Cu3NiAl8 (Pm-3m) / HSE / calculated energy band gap: 0.00 eV
hexagonal Mo3Co2Ni intermetallic (P-6m2, No. 187) / SevenNet-0 (machine-learned potential) / C44: 52.55 GPa / Poisson's ratio (Hill): 0.441
rhombohedral magnesium tin selenide (MgSn4Se5) (R-3m, No. 166), -1% biaxial strain in the (0001) plane / PET-OMat-S (machine-learned potential) / E_strain: 0.971 meV/atom / mean in-plane normal stress in the tension-positive convention: -0.593 GPa
trigonal CuAu2PdIn intermetallic (P3m1, No. 156) / DFT-LDA / formation energy per atom: 0.02 eV/atom
tetragonal YB2C2 (P4/mbm, No. 127), on the lattice of LaB2C2 / r²SCAN / nearest-neighbor distance averaged over all atoms: 1.793 angstrom / mean Y-site bond distance (CN = 16): 2.868 angstrom
monoclinic AgAl2S3I (Cm, No. 8) / r²SCAN / electron band mass: 0.27 mₑ
triclinic CdAlInGeSbAs3 (P1, No. 1) / r2SCAN0 / calculated energy band gap: 1.58 eV
hexagonal Zr6HfAl intermetallic (P-6m2, No. 187), on the lattice of Ti6HfAl / r²SCAN / lowest zone-center optical phonon frequency (negative if imaginary): 41.72 cm-1
tetragonal calcium tin nitride (CaSnN2) (P4/nmm, No. 129) / TASK / electron band mass: 0.26 mₑ
tetragonal K5AuO2Te (P4/mmm, No. 123) / BLYP / calculated energy band gap: 1.58 eV
AgGa3As2Se2 (P-4m2), +2.4% biaxial strain in the (110) plane, other dimensions held / DFT-LDA / E_strain: 11.92 meV/atom / mean in-plane normal stress in the tension-positive convention: 3.277 GPa
CsNaCl2 (P4/nmm) / optPBE-vdW / mean atomic volume: 33.3 Å³/atom